ordered In<sub>0.2</sub>Ga<sub>0.4</sub>Al<sub>0.4</sub>P (I-4m2), -1.5% biaxial strain parallel to (001); r2SCAN+rVV10; calculated bandgap energy: 1.61 eV
Sn<sub>2</sub>LaKO<sub>6</sub> (I-42m), -2% biaxial strain parallel to (001); DFT (r2SCAN); relative change in the (001) interplanar spacing: 1.573 %
Ir<sub>6</sub>AgNi (P4/mmm); r2SCAN+SOC; N(E) within ~0.2 eV of E<sub>F</sub>: 1.035 states/eV per atom; highest spin magnetic moment among all atomic sites: 0.958 Bohr magnetons; largest single-atom μ<sub>orb</sub> (magnitude): 0.132 Bohr magnetons
SnSSe (P6<sub>3</sub>mc); r2SCAN+rVV10; average volume per atom: 24.8 Å³/atom